Computed values

| formula | case | theory | remark | E − E_polar [meV per 4-atom cell] |
|---|---|---|---|---|
| single layer PbGeSe2 of SnS type (upper: Ge and Se, lower: Pb and Se) | in a form that is relaxed from a start with the two planes slid opposite ways, and the metals close together between the chalcogens, on the polar form's lattice | r2SCAN | not checked against measurements | 233.61 |
| single-layer SnTe with the SnS-type structure | at -2% strain along the zigzag axis with the other axis held, in a form that is relaxed from a start with the two planes slid opposite ways, and the metals close together between the chalcogens, on the polar form's lattice | PBEsol | not checked against measurements; it has no polar well | 203.12 |